| crystal | case | functional | remark | result |
|---|---|---|---|---|
| HCOOH* → HCOO* + H* on Mo(110) already carrying 4.5 × 10¹⁴ N(CH<sub>3</sub>)<sub>2</sub>/cm² | 1.12 nm² cell | r2SCAN+rVV10//rev-vdW-DF2 | the same calculation in rev-vdW-DF2 missed its lab check on clean surfaces' barriers; the layer rearranges into a higher form than its reference, and a lower one may exist; an adsorbed state may be short-lived; the barrier may be too high, as the path starts above the reactants' lowest state | E<sub>TS</sub> − E(separately adsorbed products) 1.91 eV |
| reaction HCOOH* → HCO* + OH* on Ru(0001) precovered with 1.9 (MeCp) per nm² | 1.59 nm² cell | optB88-vdW//rev-vdW-DF2 | the same calculation in rev-vdW-DF2 missed its lab check on clean surfaces' barriers; an adsorbed state may be short-lived | E<sub>TS</sub> − E(separately adsorbed products) 0.92 eV |
| splitting of surface-bound Si<sub>2</sub>H<sub>6</sub> into surface-bound SiH<sub>3</sub>SiH<sub>2</sub> and H on the Co/Si-terminated (100) face of CoSi already carrying 13.7 adsorbed silicon atoms per square nanometer | 1.17 nm² cell | RPBE//rev-vdW-DF2 | - | E<sub>TS</sub> − E(separately adsorbed products) 1.84 eV; transition-state energy referenced to the vapor-phase reactant 0.79 eV |
| dissociation of AlH(CH<sub>3</sub>)<sub>2</sub>* into AlH(CH<sub>3</sub>)* and CH<sub>3</sub>* on the Al/Ni-terminated NiAl(110) surface precovered with 22.4 Ni atoms per nm² | 0.94 nm² cell | RPBE//rev-vdW-DF2 | an adsorbed state may be short-lived; the surface itself rearranges; the program warned about an electronic state; the layer rearranges into a lower form than its reference | E<sub>TS</sub> − E(separately adsorbed products) 0.78 eV |
| reaction HF* → F* + H* on Si-terminated PtSi(011) (axes b < a < c) precovered with 5.7 F per nm² | 1.58 nm² cell | optB88-vdW//rev-vdW-DF2 | the same calculation in rev-vdW-DF2 missed its lab check on clean surfaces' barriers; the surface itself rearranges; the layer rearranges into a lower form than its reference; an adsorbed state may be short-lived; counts from the reactant's rearranged layer; the top may be too high, as its layer is in a higher form than the reactant's | E<sub>TS</sub> − E(separately adsorbed products) 1.69 eV |
| elementary step CH<sub>3</sub>C(C)O* → O* + CH<sub>3</sub>CC* on an Si-terminated MnP-type RhSi(011) slab (lattice setting b < a < c) carrying 15.2 preadsorbed Si per nm² | 1.58 nm² cell | optB88-vdW//rev-vdW-DF2 | the same calculation in rev-vdW-DF2 missed its lab check on clean surfaces' barriers; the barrier may be too high, as the path starts above the reactants' lowest state; the surface itself rearranges | E<sub>TS</sub> − E(separately adsorbed products) 1.87 eV |
| the reaction SiH3CH3* → CH3* + SiH3* on Si-terminated CoSi2(111) precovered with 0.7 iPr-dad per nm² | 1.49 nm² cell, iPr-dad: 1,4-diisopropyl-1,4-diazabutadiene | RPBE//rev-vdW-DF2 | - | E<sub>TS</sub> − E(separately adsorbed products) 2.69 eV; transition-state energy referenced to the vapor-phase reactant 2.37 eV |
| reaction WOCl4* + Si* → WOCl3* + SiCl* on Si-terminated tetragonal WSi2(112) precovered with 12.1 O per nm² | 1.24 nm² cell | rev-vdW-DF2 | this method missed its lab check on clean surfaces' barriers; the surface itself rearranges; the layer rearranges into a higher form than its reference, and a lower one may exist; an adsorbed state may be short-lived; the barrier may be far too high, as the path may not begin at the reactant's lowest pose; may include a further rebuilding of the surface; a lower path may have been missed | E<sub>TS</sub> − E(separately adsorbed products) 4.03 eV |